Bi(IO$_3$)$_2$Br (C2) | vdW-DF3-opt2 | ρ 5.71 g/cc | ΔE vs. competing phases 46 meV atom⁻¹
ThRh (Cmcm) | DFT (r2SCAN) | ρ 11.97 g/cc | ΔE vs. competing phases -131 meV atom⁻¹ | cohesive energy E$_c$ 6.67 eV/atom | Fermi-level density of states 0.57 per eV per atom
Ni$_5$S$_8$ (F$\bar{4}$3m) | DFT-PBE | ρ 4.32 g/cc | ΔE vs. competing phases 40 meV atom⁻¹ | cohesive energy E$_c$ 4.02 eV/atom | Fermi-level density of states 0.48 per eV per atom
4H-ZnS | r²SCAN+rVV10 | ρ 4.18 g/cc | ΔE vs. competing phases -569 meV atom⁻¹ | cohesive energy E$_c$ 3.35 eV/atom; vs lab value: ZnS (phase not stated): cohesive energy = 145 kcal/mol (thermochemical cycle); ZnS (wurtzite, P63mc): density = 4.1 g/cm³ (synthetic)
Ca$_2$H$_2$S$_3$ (R$\bar{3}$m) | DFT-PBEsol | ρ 2.18 g/cc
ThNI (P4/nmm) | r²SCAN+D4 | ρ 7.80 g/cc
Ra$_2$ScInO$_5$ (Ima2) | DFT (r2SCAN) | ρ 7.39 g/cc | ΔE vs. competing phases 29 meV atom⁻¹ | cohesive energy E$_c$ 5.38 eV/atom
K$_2$NaSb (P6$_3$/mmc) | DFT (r2SCAN) | ρ 2.46 g/cc | ΔE vs. competing phases -16 meV atom⁻¹ | cohesive energy E$_c$ 1.92 eV/atom
K$_2$CaF$_4$ (Pbam) | r²SCAN+rVV10 | ρ 2.68 g/cc | ΔE vs. competing phases 17 meV atom⁻¹ | cohesive energy E$_c$ 4.60 eV/atom
KCu$_4$Sn$_2$ (R$\bar{3}$m) | DFT (r2SCAN) | ρ 6.04 g/cc | ΔE vs. competing phases 56 meV atom⁻¹ | cohesive energy E$_c$ 3.33 eV/atom | Fermi-level density of states 0.25 per eV per atom
Zr$_4$Al$_3$Ge (Pmm2) | DFT (r2SCAN) | ρ 5.48 g/cc | ΔE vs. competing phases 47 meV atom⁻¹ | cohesive energy E$_c$ 5.30 eV/atom | Fermi-level density of states 0.59 per eV per atom
BaCdO$_2$ (Pnma) | DFT (r2SCAN) | ρ 6.91 g/cc | ΔE vs. competing phases -41 meV atom⁻¹ | cohesive energy E$_c$ 4.25 eV/atom